Simulation summary

* (110)-oriented MgCuFeMo surface in P4mm, tetragonal, 7.5 Å film: PBE (remark: doubtful: it includes the strain energy of another functional's geometry) surface energy 1.43 J/m²
* (11-20)-oriented silver chromium diselenide surface in R3m, rhombohedral, 7.5 Å film: PET-OMat-S (machine-learned potential) surface energy 0.41 J/m²